Calculated properties

[HSE] hexagonal La(OH)3 in P63/m: calculated least direct gap = 5.37 eV, density = 4.39 g/cm³, energy above competing phases = -28 meV/atom [observed: density 4.445 g/cm³ (hexagonal)]